Simulation summary

Crystal  Case  Theory  Remark  Mixing energy relative to isostructural BiSbSeTe<sub>2</sub> and BiSbSTe<sub>2</sub> sheets [meV per atom]
ordered BiSbSe<sub>0.5</sub>S<sub>0.5</sub>Te<sub>2</sub>  2D sheet  r2SCAN+SOC  doubtful: it includes the strain energy of another functional's geometry  2.008